r2SCAN+rVV10 predicts that Ba2SrIr (space group Cmcm, orthorhombic) has a bulk modulus of 20 GPa.

r²SCAN predicts that Nb2V3Si4 (space group P21/c, monoclinic) has a volume of 13.9 Å³ per atom.